Calculated properties

| Crystal | Space group | Case | Functional | Remark | Result | experimental value |
|---|---|---|---|---|---|---|
| α-NaFeO₂ | - | - | optPBE-vdW | not the ground state | electronic density of states near the Fermi level (within about 0.4 eV) 0.544 states/eV per atom; degree of spin polarisation around E_F -2.35 %; largest local spin magnetic moment μ_spin 3.949 μ_B | NaFeO2 (β, Pna21): ordered moment 4.2 μB (for Fe, 290 K) |
| CsCuC₂ | No. 131 | uniaxial strain ∥ [110]: +0.75% | MS-B86bl | - | calculated direct gap E_g,dir 2.019 eV | - |
| BeTe | F-43m | -1% uniaxial strain along [001] | vdW-DF3-opt2 | - | mean atomic volume 22 Å^3/atom | - |
| WPtCd | No. 129 | (001) plane strained biaxially by +3% | r2SCAN meta-GGA | - | softest optical mode frequency at q = 0 (negative if unstable) -31.71 cm^-1 | - |